Calculated properties

At the r²SCAN+rVV10 level, a surface O atom (bonded to Ga, and to Si of the adsorbate; 0.2 Å below the adsorbate-free surface's top heavy atom) beside reacted SiCl4 (split into Cl3Si (on O and Zn) and Cl (on Ga)) on InGaZnO<sub>4</sub> (amorphous, bare surface) (adsorbed at a surface density of 0.86 × 10¹⁴ per cm²) (remark: one small patch, and a learned potential made the glass; other products may be lower) shows an O–Ga bond length of 1.81 Å and an O(surface)-Si(adsorbate) bond distance of 1.58 Å.